Computed values

the study of adsorption in HSE06+D4 (starting from r2SCAN+rVV10's structures) run on ZrIn₃Sc₂CuNa₄S₁₂ (space group No. 10), (001)-oriented surface finished: E_ads of CO (HSE06+D4) = -0.11 eV
the study of adsorption in HSE06+D4 (starting from r2SCAN's structures) run on AgScHfSe₄ (silver scandium hafnium selenide) (space group No. 6), (010)-oriented surface finished: E_ads of CO (HSE06+D4) = -0.73 eV
the study of adsorption in HSE06+D4 (starting from r2SCAN+rVV10's structures) run on Ag₄CuAl₂F₁₂ (silver copper aluminum fluoride) (space group No. 2), (001)-oriented surface, slab: large finished: E_ads of CO (HSE06+D4) = -0.70 eV
the study of adsorption in HSE06+D4 (starting from r2SCAN+rVV10's structures) run on CoSiN₂ (space group No. 33), (100)-oriented surface, slab: large finished: E_ads of CO (HSE06+D4) = -0.97 eV
the study of adsorption in HSE06+D4 (starting from r2SCAN+rVV10's structures) run on ZrSnS₃ (zirconium tin sulfide) (space group No. 62), (001)-oriented surface finished: E_ads of CO (HSE06+D4) = -0.16 eV
the study of adsorption in HSE06+D4 (starting from r2SCAN's structures) run on Sc₂YGe₆SbTe₁₂ (space group No. 12), (13-3)-oriented surface, slab: large finished: E_ads of CO (HSE06+D4) = -0.82 eV
the study of adsorption in HSE06+D4 (starting from r2SCAN's structures) run on intermetallic PtAl₃ (space group No. 63), (010)-oriented surface finished: E_ads of CO (HSE06+D4) = -1.22 eV
the study of adsorption in HSE06+D4 (starting from r2SCAN+rVV10's structures) run on CsCuHfSe3 (space group Cmcm), (010) surface, slab: large finished: E_ads of CO (HSE06+D4) = -0.24 eV
the study of adsorption in HSE06+D4 (starting from r2SCAN+rVV10's structures) run on intermetallic ZrPtSn (space group No. 216), (100)-oriented surface, slab: large finished: E_ads of CO (HSE06+D4) = -1.72 eV
the study of adsorption in HSE06+D4 (starting from r2SCAN+rVV10's structures) run on La₄Pd₂ThTe₈ (lanthanum palladium thorium telluride) (space group No. 4), (101)-oriented surface, slab: large finished: E_ads of CO (HSE06+D4) = -1.02 eV
the study of adsorption in HSE06+D4 (starting from r2SCAN+rVV10's structures) run on PtAlTe (platinum aluminum telluride) (space group No. 14), (100)-oriented surface, slab: large finished: E_ads of CO (HSE06+D4) = -1.26 eV
the study of adsorption in HSE06+D4 (starting from r2SCAN+rVV10's structures) run on Cu2ReBr6 (space group P-3), (0001) surface, slab: large finished: E_ads of CO (HSE06+D4) = -0.51 eV
the study of adsorption in HSE06+D4 (starting from r2SCAN's structures) run on NiPd₂Si₃ (nickel palladium silicide) (space group No. 14), (100)-oriented surface finished: E_ads of CO (HSE06+D4) = -0.63 eV
the study of adsorption in HSE06+D4 (starting from r2SCAN's structures) run on Sm₂OS₂ (space group No. 14), (10-2)-oriented surface finished: E_ads of CO (HSE06+D4) = -0.49 eV
the study of adsorption in HSE06+D4 (starting from r2SCAN's structures) run on Ag₂GaAlO₄ (silver gallium aluminum oxide) (space group No. 164), (10-10)-oriented surface, slab: large finished: E_ads of CO (HSE06+D4) = -0.49 eV
the study of adsorption in HSE06+D4 (starting from r2SCAN+rVV10's structures) run on Ca3GeI2 (space group C2/m), (001) surface, slab: large finished: E_ads of CO (HSE06+D4) = -0.77 eV